Simulation summary

Ti3Re2In2 (I4/mmm, no. 139), (001) surface; r2SCAN; WF 3.7 eV
GaClF2 (P-1, no. 2), (001) surface; HSE06, as a correction to r2SCAN+rVV10; HSE06 ionisation potential (IP) 8.78 eV; E_vac − E_CBM (HSE06, most stable face) 4.21 eV